Formula  Case  Functional  Remark  Result
gaseous Rh(SiH3)(CO)2⁺  doublet, cation of: dicarbonyl(silyl)rhodium  ωB97X-D3(BJ)  -  Hirshfeld charge on the Rh atom 0.45 e; Hirshfeld charge on the silyl ligand 0.20 e; Hirshfeld charge on each carbonyl ligand 0.18 e; Hirshfeld spin population on the Rh atom 0.96; Hirshfeld spin population on the silyl ligand 0.01; Hirshfeld spin population on each carbonyl ligand 0.01
gaseous Rh(acac)(C4H6)⁻  doublet, anion of: (acetylacetonato)(butadiene)rhodium  ωB97X-D3(BJ)  -  Hirshfeld charge on the Rh atom 0.24 e; Hirshfeld charge on the acetylacetonato ligand -0.57 e; Hirshfeld charge on the butadiene ligand -0.67 e; Hirshfeld spin population on the Rh atom 0.70; Hirshfeld spin population on the acetylacetonato ligand 0.04; Hirshfeld spin population on the butadiene ligand 0.26
gaseous Rh(NMe2)3⁺  doublet, cation of: tris(dimethylamido)rhodium  ωB97X-D3(BJ)  a structure keeps a stray imaginary mode  Hirshfeld charge on the Rh atom 0.68 e; Hirshfeld charge on each dimethylamido ligand 0.10 e; Hirshfeld spin population on the Rh atom 0.88; Hirshfeld spin population on each dimethylamido ligand 0.04
gaseous RhF6⁻  triplet, anion of: rhodium hexafluoride  ωB97X-D3(BJ)  -  Hirshfeld charge on the Rh atom 0.83 e; least positive Hirshfeld charge on one F atom -0.32 e; most positive Hirshfeld charge on one F atom -0.27 e; Hirshfeld spin population on the Rh atom 1.36; lowest Hirshfeld spin population on one F atom 0.08; highest Hirshfeld spin population on one F atom 0.15
gaseous RhCl(CO)2⁻  doublet, anion of: dicarbonylchlororhodium  ωB97X-D3(BJ)  -  Hirshfeld charge on the Rh atom 0.04 e; Hirshfeld charge on the Cl atom -0.52 e; Hirshfeld charge on each carbonyl ligand -0.25 e; Hirshfeld spin population on the Rh atom 0.62; Hirshfeld spin population on the Cl atom 0.07; Hirshfeld spin population on each carbonyl ligand 0.15
gaseous RhCp(cod)⁻  doublet, anion of: (1,5-cyclooctadiene)(cyclopentadienyl)rhodium  ωB97X-D3(BJ)  the ion is at best metastable  Hirshfeld charge on the Rh atom 0.32 e; Hirshfeld charge on the cyclopentadienyl ligand -0.61 e; Hirshfeld charge on the 1,5-cyclooctadiene ligand -0.71 e; Hirshfeld spin population on the Rh atom 0.71; Hirshfeld spin population on the cyclopentadienyl ligand 0.17; Hirshfeld spin population on the 1,5-cyclooctadiene ligand 0.11
gaseous Rh(O2CH)  name: (formato)rhodium  ωB97X-D3(BJ)  -  Hirshfeld charge on the Rh atom 0.43 e; Hirshfeld charge on the formato ligand -0.43 e; Hirshfeld spin population on the Rh atom 1.87; Hirshfeld spin population on the formato ligand 0.13
gaseous Rh(OAc)⁻  quartet, anion of: (acetato)rhodium  ωB97X-D3(BJ)  a ground state's spin is unsure  Hirshfeld charge on the Rh atom -0.33 e; Hirshfeld charge on the acetato ligand -0.67 e; Hirshfeld spin population on the Rh atom 2.88; Hirshfeld spin population on the acetato ligand 0.12
gaseous Rh(allyl)2  name: bis(allyl)rhodium  ωB97X-D3(BJ)  -  Hirshfeld charge on the Rh atom 0.30 e; Hirshfeld charge on each allyl ligand -0.15 e; Hirshfeld spin population on the Rh atom 0.81; Hirshfeld spin population on each allyl ligand 0.10
gaseous Rh(MeCp)⁻  quartet, anion of: (methylcyclopentadienyl)rhodium  ωB97X-D3(BJ)  -  Hirshfeld charge on the Rh atom -0.37 e; Hirshfeld charge on the methylcyclopentadienyl ligand -0.63 e; Hirshfeld spin population on the Rh atom 2.59; Hirshfeld spin population on the methylcyclopentadienyl ligand 0.41
gaseous RhF⁻  quartet, anion of: rhodium monofluoride  ωB97X-D3(BJ)  a ground state's spin is unsure  Hirshfeld charge on the Rh atom -0.47 e; Hirshfeld charge on the F atom -0.53 e; Hirshfeld spin population on the Rh atom 2.89; Hirshfeld spin population on the F atom 0.11
gaseous RhI4  name: rhodium tetraiodide  ωB97X-D3(BJ)  -  Hirshfeld charge on the Rh atom 0.23 e; least positive Hirshfeld charge on one I atom -0.10 e; most positive Hirshfeld charge on one I atom -0.02 e; Hirshfeld spin population on the Rh atom 0.53; lowest Hirshfeld spin population on one I atom 0.06; highest Hirshfeld spin population on one I atom 0.17
gaseous Rh(acac)2⁻  singlet, anion of: bis(acetylacetonato)rhodium  ωB97X-D3(BJ)  -  Hirshfeld charge on the Rh atom 0.10 e; Hirshfeld charge on each acetylacetonato ligand -0.55 e
gaseous RhCl(CO)3⁺  doublet, cation of: tricarbonylchlororhodium  ωB97X-D3(BJ)  -  Hirshfeld charge on the Rh atom 0.55 e; Hirshfeld charge on the Cl atom -0.17 e; least positive Hirshfeld charge on one carbonyl ligand 0.18 e; most positive Hirshfeld charge on one carbonyl ligand 0.22 e; Hirshfeld spin population on the Rh atom 0.97; Hirshfeld spin population on the Cl atom 0.00
gaseous Rh(hfac)(CO)⁺  doublet, cation of: carbonyl(hexafluoroacetylacetonato)rhodium  ωB97X-D3(BJ)  -  Hirshfeld charge on the Rh atom 0.73 e; Hirshfeld charge on the hexafluoroacetylacetonato ligand 0.06 e; Hirshfeld charge on the carbonyl ligand 0.22 e; Hirshfeld spin population on the Rh atom 0.97; Hirshfeld spin population on the hexafluoroacetylacetonato ligand 0.02; Hirshfeld spin population on the carbonyl ligand 0.00
gaseous RhI(CO)2⁻  doublet, anion of: dicarbonyliodorhodium  ωB97X-D3(BJ)  -  Hirshfeld charge on the Rh atom 0.00 e; Hirshfeld charge on the I atom -0.52 e; Hirshfeld charge on each carbonyl ligand -0.25 e; Hirshfeld spin population on the Rh atom 0.63; Hirshfeld spin population on the I atom 0.09; Hirshfeld spin population on each carbonyl ligand 0.15